TaPtAl (F$\bar{4}$3m) | r²SCAN | formation energy per atom -0.79 eV/atom